With r²SCAN+rVV10, we obtain for CaLa$_3$Te$_4$ (calcium lanthanum telluride) (Cmmm, no. 65) an elongation of the equilibrium crystal habit of 1.05, a flatness of the equilibrium crystal shape of 1.007, an area-weighted mean surface energy from the Wulff construction of 0.56 J/m², a formation energy of a 5 nm nanoparticle of -1.666 eV atom⁻¹ and a sphericity of the equilibrium crystal shape of 0.81.
With r2SCAN meta-GGA, we obtain for Cr23C6-type Fe$_{23}$B$_6$ an elongation of the equilibrium crystal habit of 1, a flatness of the equilibrium crystal shape of 1, an area-weighted mean surface energy from the Wulff construction of 2.53 J/m², a formation energy of a 5 nm nanoparticle of 0.086 eV atom⁻¹ and a sphericity of the equilibrium crystal shape of 0.97.
With r2SCAN meta-GGA, we obtain for Ti2AlC MAX phase (P63/mmc) an elongation of the equilibrium crystal habit of 1.09, a flatness of the equilibrium crystal shape of 1, a percentage of total facet area from the dominant form in the equilibrium morphology of 41.8 %, an area-weighted mean surface energy from the Wulff construction of 2.20 J/m², a formation energy of a 5 nm nanoparticle of -0.546 eV atom⁻¹ and a sphericity of the equilibrium crystal shape of 0.93.
With r2SCAN meta-GGA, we obtain for Ba$_3$Ta$_2$O$_7$ (barium tantalum oxide) (I4/mmm, no. 139) an elongation of the equilibrium crystal habit of 1, a flatness of the equilibrium crystal shape of 2.05, a percentage of total facet area from the dominant form in the equilibrium morphology of 47 %, an area-weighted mean surface energy from the Wulff construction of 0.73 J/m², a formation energy of a 5 nm nanoparticle of -2.995 eV atom⁻¹ and a sphericity of the equilibrium crystal shape of 0.84.